We ran PET-OMAD-S+D3(BJ) (machine-learned potential) on BiScSe3 (P21/m, no. 11) and found that its G_VRH is 21.24 GPa, its Young's modulus E in the Hill approximation is 54.93 GPa, its VRH Poisson's ratio is 0.293, its polycrystalline P-wave velocity is 3.343 km s⁻¹, its polycrystalline shear wave velocity is 1.809 km s⁻¹ and its Debye characteristic temperature from elastic data is 205.2 K.
We ran SevenNet-l3i5 (machine-learned potential) on SrAuGa3 (I4mm) and found that its G_VRH is 13.57 GPa, its Young's modulus E in the Hill approximation is 37.72 GPa, its elastic stiffness coefficient c11 is 69.41 GPa, its elastic stiffness coefficient c12 is 42.71 GPa, its elastic stiffness coefficient c13 is 51.73 GPa and its elastic stiffness coefficient c33 is 90.13 GPa.
We ran GGA-PBEsol on Cu2Y2Zn2As3P (Cm, no. 8) and found that its G_VRH is 31.05 GPa, its Young's modulus E in the Hill approximation is 83.77 GPa, its VRH Poisson's ratio is 0.349, its polycrystalline P-wave velocity is 4.637 km s⁻¹, its polycrystalline shear wave velocity is 2.234 km s⁻¹ and its Debye characteristic temperature from elastic data is 282.9 K.
We ran MACE-MPA-0 (machine-learned potential) on Sn2AuCo (P-3m1, no. 164) and found that its G_VRH is 39.01 GPa, its Young's modulus E in the Hill approximation is 103.3 GPa, its elastic stiffness coefficient c11 is 144.8 GPa, its elastic stiffness coefficient c12 is 75.09 GPa, its elastic stiffness coefficient c13 is 63.76 GPa and its elastic stiffness coefficient c33 is 189.8 GPa.
We ran GGA-PBEsol on Cd5ZnS2Te4 (P3m1) and found that its G_VRH is 15.86 GPa, its Young's modulus E in the Hill approximation is 42.78 GPa, its elastic stiffness coefficient c11 is 71.75 GPa, its elastic stiffness coefficient c12 is 34.79 GPa, its elastic stiffness coefficient c13 is 32.33 GPa and its elastic stiffness coefficient c33 is 81.74 GPa.
When Rb2SBr4 (I4/mmm) is calculated with PET-OMat-S (machine-learned potential), the G_VRH is 4.52 GPa, the Young's modulus E in the Hill approximation is 11.51 GPa, the elastic stiffness coefficient c11 is 14.85 GPa, the elastic stiffness coefficient c12 is 4.35 GPa, the elastic stiffness coefficient c13 is 5.37 GPa and the elastic stiffness coefficient c33 is 16.86 GPa.
When MgZnIn4O8 (F-43m) is calculated with PET-OMAD-S (machine-learned potential), the G_VRH is 49.32 GPa, the Young's modulus E in the Hill approximation is 132.4 GPa, the elastic stiffness coefficient c11 is 188.2 GPa, the elastic stiffness coefficient c12 is 116.0 GPa, the elastic stiffness coefficient c44 is 60.78 GPa and the VRH Poisson's ratio is 0.342.
We ran PET-OMat-S (machine-learned potential) on SnGe3SSe3 (R3m, no. 160) and found that its G_VRH is 20.55 GPa, its Young's modulus E in the Hill approximation is 51.40 GPa, its elastic stiffness coefficient c11 is 77.08 GPa, its elastic stiffness coefficient c12 is 22.44 GPa, its elastic stiffness coefficient c13 is 23.71 GPa and its elastic stiffness coefficient c33 is 36.13 GPa.
When HgLiKTe2 (I-4m2, no. 119) is calculated with PET-OMAD-S (machine-learned potential), the G_VRH is 7.05 GPa, the Young's modulus E in the Hill approximation is 18.94 GPa, the elastic stiffness coefficient c11 is 45.09 GPa, the elastic stiffness coefficient c12 is 7.58 GPa, the elastic stiffness coefficient c13 is 11.06 GPa and the elastic stiffness coefficient c33 is 33.27 GPa.
When Al4In2P3As3 (P3m1, no. 156) is calculated with GFN1-xTB (tight binding), the G_VRH is 22.48 GPa, the Young's modulus E in the Hill approximation is 60.56 GPa, the elastic stiffness coefficient c11 is 98.15 GPa, the elastic stiffness coefficient c12 is 54.58 GPa, the elastic stiffness coefficient c13 is 40.09 GPa and the elastic stiffness coefficient c33 is 129.2 GPa.
When Ni4Ca2B4ON (Cmmm, no. 65) is calculated with PET-OMat-S (machine-learned potential), the G_VRH is 82.80 GPa, the Young's modulus E in the Hill approximation is 211.9 GPa, the VRH Poisson's ratio is 0.280, the polycrystalline P-wave velocity is 7.262 km s⁻¹, the polycrystalline shear wave velocity is 4.016 km s⁻¹ and the Debye characteristic temperature from elastic data is 609.1 K.
We ran PET-OMat-S (machine-learned potential) on HfNb2MoC4 (P2/m) and found that its G_VRH is 168.7 GPa, its Young's modulus E in the Hill approximation is 421.3 GPa, its VRH Poisson's ratio is 0.249, its polycrystalline P-wave velocity is 7.381 km s⁻¹, its polycrystalline shear wave velocity is 4.268 km s⁻¹ and its Debye characteristic temperature from elastic data is 626.8 K.
We ran GGA-PBEsol on LuK3Br6 (R3, no. 146) and found that its G_VRH is 4.90 GPa, its Young's modulus E in the Hill approximation is 13.17 GPa, its elastic stiffness coefficient c11 is 23.28 GPa, its elastic stiffness coefficient c12 is 14.32 GPa and its elastic stiffness coefficient c13 is 10.84 GPa.
We ran GGA-PBEsol on KGeBi (R3m, no. 160) and found that its G_VRH is 15.39 GPa, its Young's modulus E in the Hill approximation is 38.25 GPa, its elastic stiffness coefficient c11 is 53.24 GPa, its elastic stiffness coefficient c12 is 16.44 GPa, its elastic stiffness coefficient c13 is 11.84 GPa and its elastic stiffness coefficient c33 is 39.33 GPa.
When CoHf2 (I4/mcm, no. 140) is calculated with PET-OMat-S (machine-learned potential), the G_VRH is 28.10 GPa, the Young's modulus E in the Hill approximation is 78.73 GPa, the elastic stiffness coefficient c11 is 187.5 GPa, the elastic stiffness coefficient c12 is 150.7 GPa, the elastic stiffness coefficient c13 is 87.76 GPa and the elastic stiffness coefficient c33 is 180.0 GPa.
We ran PET-MAD-S 1.6 (machine-learned potential) on CuGeAsS (R3m, no. 160) and found that its G_VRH is 34.49 GPa, its Young's modulus E in the Hill approximation is 88.67 GPa, its elastic stiffness coefficient c11 is 122.0 GPa, its elastic stiffness coefficient c12 is 48.09 GPa, its elastic stiffness coefficient c13 is 33.64 GPa and its elastic stiffness coefficient c33 is 145.8 GPa.